DFT results

gadolinium beryllium silicide GdBe2Si2 (I4/mmm) / r²SCAN / largest site-resolved magnetic moment 7.07 μB / magnetisation μ0M 0.00 T / absolute spin polarisation at the Fermi level 0.0 % / energy of the lowest non-ferromagnetic order relative to the ferromagnetic state -32 meV per magnetic atom
Sr-Gd-Mg compound Sr2Gd3Mg4 (I4/mmm) / GGA-PBE / largest site-resolved magnetic moment 7.17 μB / magnetisation μ0M 0.30 T / absolute spin polarisation at the Fermi level 4 % / energy of the lowest non-ferromagnetic order relative to the ferromagnetic state -6 meV per magnetic atom